DFT results

R3m GeTe(11-20) on P-4m2 InGaAs2(100) [zincblende (110)] | r2SCAN+rVV10 with HSE06 band edges (remark: this method missed its lab check) | valence offset (film less substrate) 0.71 eV
ZnSnAs2 (101) on top of AgInS2 (101), fit 2 | HSE06 (remark: this method missed its lab check) | valence offset (film less substrate) 0.48 eV | conduction offset (film less substrate) -0.32 eV
CdSnP2 (100) on top of ZnSnAs2 (100), fit 2 | r2SCAN+rVV10 with dielectric-dependent hybrid r2SCAN band edges (remark: not checked against measurements) | valence offset (film less substrate) -0.46 eV | conduction offset (film less substrate) 0.20 eV
rhombohedral InSe (0001) on top of Bi2Te3 (0001) | r2SCAN+rVV10 with HSE06 band edges | valence offset (film less substrate) -0.30 eV | conduction offset (film less substrate) 0.74 eV
Rb2Se (111) on top of FeSe2 (001) | r2SCAN+rVV10 with HSE06 band edges | valence offset (film less substrate) -0.51 eV | conduction offset (film less substrate) 0.57 eV
F-43m CdTe(100) on Fm-3m PbS(100) | r2SCAN+rVV10 with HSE06 band edges (remark: this method missed its lab check) | valence offset (film less substrate) -0.08 eV | conduction offset (film less substrate) 0.91 eV
WO3 (001) on top of Bi2Te3 (0001) | r2SCAN+rVV10 with HSE06 band edges | valence offset (film less substrate) -2.40 eV | conduction offset (film less substrate) -0.82 eV
I-42d CdGeAs2(101) on I-42d AgInS2(101), fit 2 | HSE06 (remark: this method missed its lab check) | valence offset (film less substrate) 0.31 eV | conduction offset (film less substrate) -0.69 eV
P4mm BaTiO3(100) on P63/mmc WSe2(0001) | r2SCAN+rVV10 with HSE06 band edges | valence offset (film less substrate) -1.90 eV | conduction offset (film less substrate) -0.01 eV
I-42d CuGaS2(101) on I-42d ZnGeP2(101), fit 2 | r2SCAN+rVV10 with dielectric-dependent hybrid r2SCAN band edges (remark: this method missed its lab check) | valence offset (film less substrate) -0.49 eV | conduction offset (film less substrate) -0.08 eV
F-43m BP(111)B on P21/m V2O5(001) | r2SCAN+rVV10 with HSE06 band edges | valence offset (film less substrate) 2.08 eV | conduction offset (film less substrate) 1.20 eV
I-42d CdSnP2(100) on Fm-3m PbS(100) | r2SCAN+rVV10 with HSE06 band edges (remark: this method missed its lab check) | valence offset (film less substrate) -0.18 eV | conduction offset (film less substrate) 0.72 eV
Li2Se (111) on top of Bi2Te2Se (0001) | r2SCAN+rVV10 with HSE06 band edges (remark: this method missed its lab check) | valence offset (film less substrate) 0.24 eV | conduction offset (film less substrate) 3.68 eV
orthorhombic BiVO4 (010) on top of MgGeN2 (010) | r2SCAN+rVV10 with HSE06 band edges (remark: this method missed its lab check) | valence offset (film less substrate) -0.35 eV | conduction offset (film less substrate) -1.13 eV
KLaO2 (0001) on top of Sb2TeSe2 (0001) | r2SCAN+rVV10 with HSE06 band edges (remark: this method missed its lab check) | valence offset (film less substrate) 0.24 eV
Pnma MoO3(100) on R-3m Bi2Te3(0001) | r2SCAN+rVV10 with HSE06 band edges | valence offset (film less substrate) -2.58 eV | conduction offset (film less substrate) 0.54 eV
FeSe2 (001) on top of Nb2O5 (100) | r2SCAN+rVV10 with HSE06 band edges | valence offset (film less substrate) 2.86 eV | conduction offset (film less substrate) 0.32 eV
Na2O (110) on top of ZnAs (010) | r2SCAN+rVV10 with HSE06 band edges | valence offset (film less substrate) -1.80 eV | conduction offset (film less substrate) 0.89 eV
CaCd2As2 (0001) on top of MgB4 (100) | r2SCAN+rVV10 with HSE06 band edges | valence offset (film less substrate) -0.86 eV | conduction offset (film less substrate) -0.62 eV
InP (100) on top of MgSiAs2 (001), fit 2 | r2SCAN+rVV10 with dielectric-dependent hybrid r2SCAN band edges (remark: not checked against measurements) | valence offset (film less substrate) -0.03 eV
CrGeTe3 (0001) on top of hexagonal CdS (10-10) | r2SCAN+rVV10 with HSE06 band edges | valence offset (film less substrate) 0.78 eV | conduction offset (film less substrate) -0.85 eV
MgGeAs2 (001) on top of AlInAs2 (001) [zincblende (100)] | r2SCAN+rVV10 with HSE06 band edges (remark: not checked against measurements) | valence offset (film less substrate) 0.00 eV | conduction offset (film less substrate) 0.12 eV
HfGeTe4 (010) on top of Ge4As2Te7 (0001) | r2SCAN+rVV10 with HSE06 band edges | valence offset (film less substrate) -0.17 eV | conduction offset (film less substrate) 0.33 eV
Ga2AsP (001) [zincblende (100)] on top of CuCl (100), fit 2 | HSE06 (remark: not checked against measurements) | valence offset (film less substrate) -0.18 eV